With HISS, we obtain for P on Si's site with added H near the interface of Si4O5N2 on Si(001) (7.7 Å into the Si from interface 1) (remark: one site in one model; shallow levels aren't counted; its depth differs with its charge) a stable charge with the Fermi level at the VBM of Si of 2 e and a stable charge with the Fermi level at the CBM of Si of 0.00 e.

With hybrid DFT (HSE06), we obtain for an extra nitrogen atom in an interstitial position near the (001) Si/SiO2 boundary (atomistic model 2) (d = 1.3 Å into Si from interface 1, 3-fold Si coordination for q = +1, 3-fold for q = -1) (remark: one site in one model; shallow levels aren't counted; includes a wider rearrangement of the stack; the defect moves or rebonds away from this site) a stable charge with the Fermi level at the VBM of Si of 1 e and a stable charge with the Fermi level at the CBM of Si of -1 e.